Simulation summary

## a 4-layer stack of WS2 in AbA BcB CaC AcA stacking, sites lettered from the bottom, anions in capitals
HSE06-D3(BJ) on r²SCAN+rVV10 geometries results
remark: not checked against measurements
potential step (top vacuum minus bottom vacuum): -97.9 mV
out-of-plane 2D polarization (positive upward): -0.867 pC/m

## free-standing TiO2 in the rutile structure (P42/mnm, (100) slab, thickness = 10 cation layers), uncovered surfaces
r²SCAN+rVV10 results
remark: not checked against measurements
vertical distance from cation layer 7 to cation layer 8, counted from the face where the vacuum level is higher: 2.275 Å
vertical distance from cation layer 8 to cation layer 9, counted from the face where the vacuum level is higher: 2.333 Å
vertical distance from cation layer 9 to cation layer 10, counted from the face where the vacuum level is higher: 2.239 Å

## a-InGaZnO4 at a low density of 5.24 g/cm³, Ga atom (bonded to 4 O at 1.81 to 1.92 Å), sample 3, generated by quenching, no defect introduced
r²SCAN with semicore states results
remark: such values missed their lab check; a learned potential made the glass
⁷¹Ga NMR quadrupolar coupling parameter C_Q: 27.6 MHz

## Cu2O(100) with 5.6 bridging OH per nm² (a model of copper's native oxide), inhibitor layer of aniline (bound by aniline + OH* → C6H6N* + H2O), 1.43 nm² cell
HSE06-D3(BJ)//r²SCAN+rVV10 results
remark: r2SCAN+rVV10 missed its lab check on layers' densities and losses
reaction energy per additional molecule on increasing the coverage from 0 to 0.7 nm⁻²: -0.48 eV
reaction energy per additional molecule on increasing the coverage from 0.7 to 1.4 nm⁻²: -0.58 eV
reaction energy per additional molecule on increasing the coverage from 1.4 to 2.1 nm⁻²: -0.64 eV
reaction energy per additional molecule on increasing the coverage from 2.1 to 2.8 nm⁻²: -0.75 eV
reaction energy per additional molecule on increasing the coverage from 2.8 to 3.5 nm⁻²: -0.50 eV
reaction energy per additional molecule on increasing the coverage from 3.5 to 4.2 nm⁻²: -0.71 eV

## gas-phase ion-pair formation e⁻ + Ir(Me-amd)(C2H4)2 → Ir(Me-amd)(C2H4)⁻ + C2H4⁺ + e⁻, Me-amd: N,N'-dimethylacetamidinato
PBE0-D3(BJ)//ωB97X-D3(BJ) results
remark: not checked against measurements
thermochemical threshold at 0 K: 11.52 eV

## two-atom system of uncharged Ga and I in free space, lowest-energy state found, separate α and β spatial orbitals
scalar-relativistic r²SCAN results
expectation value of the S² operator with the atoms 1.3 Å apart: 0.00
expectation value of the S² operator with the atoms 1.4 Å apart: 0.00
expectation value of the S² operator with the atoms 1.5 Å apart: 0.00
expectation value of the S² operator with the atoms 1.6 Å apart: 0.00
expectation value of the S² operator with the atoms 1.8 Å apart: 0.00
expectation value of the S² operator with the atoms 2 Å apart: 0.00

## α-cristobalite SiO2(101) surface with a coverage of 4.9 Cl/nm², etch step (*O)3SiCl + HF(g) + H2O(g) → (*O)3SiF + HCl(g) + H2O(g) (HF replacing Cl, with H2O as the proton's relay), simulation box with 1.63 nm² in-plane area
HSE06-D3(BJ)//r²SCAN+rVV10 with a CCSD(T) cluster correction results
remark: not checked against measurements
total binding energy of the two coadsorbed reactants relative to the free molecules and surface (negative if bound): -0.64 eV
net energy change from isolated reactants to isolated products: -0.53 eV
reaction energy before product desorption (relative to isolated reactants): -1.01 eV
E(both gaseous products desorbed) − E(both adsorbed): 0.48 eV

## (2×1)-reconstructed Si(100) surface with one Si–OH and one Si–H per dimer, all Si–OH on the same side of the row, C atom (in a molecule with no bond to the surface; bonded to 3 H and O) of intact adsorbed MeOH, at a coverage of 0.85/nm²
PBEsol ΔSCF on r²SCAN+rVV10 geometries results
C 1s binding energy (referenced to the vacuum level of the adsorbate-free surface, calibrated to one measured line): 290.78 eV